DFT results

- GeSiTi (Fdd2): PBE longest distance from Ti to its first shell of neighbours 2.850 Å
- Ba₃O₉TaTi₂ (Cmmm), uniaxial strain ε = -0.5% along [001]: PBEsol longest distance from Ti to its first shell of neighbours 2.048 Å, mean transverse strain 0.129 %
- O₈Si₃Ti (C2/m), (010) plane strained biaxially by +1.5%: PBE longest distance from Ti to its first shell of neighbours 2.019 Å, strain normal to the (010) plane -0.833 %
- OTi₂Zr (Cmmm): PBE longest distance from Ti to its first shell of neighbours 2.092 Å
- ordered Hf₀.₂₅Ti₀.₇₅Si (Pm), (001) plane strained biaxially by +1%: r²SCAN longest distance from Ti to its first shell of neighbours 2.820 Å, strain normal to the (001) plane -0.815 %
- ordered Zr₀.₅Ti₀.₅N (Cmmm), (010) plane strained biaxially by -1%: r²SCAN longest distance from Ti to its first shell of neighbours 2.244 Å, strain normal to the (010) plane 0.685 %
- Pt₃Se₈Ti (C2/m), (100) plane strained biaxially by +2.4%: r2SCAN+D3(BJ) longest distance from Ti to its first shell of neighbours 2.597 Å, strain normal to the (100) plane -4.227 %
- C₆Ta₅Ti (C2/m), (001) plane strained biaxially by -1.5%: r²SCAN longest distance from Ti to its first shell of neighbours 2.194 Å, strain normal to the (001) plane 1.006 %
- orthorhombic perovskite barium titanate, (001) plane strained biaxially by +3.6%: LDA longest distance from Ti to its first shell of neighbours 2.143 Å, strain normal to the (001) plane -1.640 %
- ordered Ti₀.₅Zr₀.₅Te₂ (P2/m), uniaxial strain ε = +2.4% along [010]: rev-vdW-DF2 longest distance from Ti to its first shell of neighbours 2.804 Å, mean transverse strain -0.570 %
- Hf₂N₅TiZr₂ (Immm), (010) plane strained biaxially by -2%: PBEsol longest distance from Ti to its first shell of neighbours 2.257 Å, strain normal to the (010) plane 0.848 %
- HfTiSi2 (Pmc21), -2% uniaxial strain along [010]: PBEsol longest distance from Ti to its first shell of neighbours 2.779 Å, mean transverse strain 0.494 %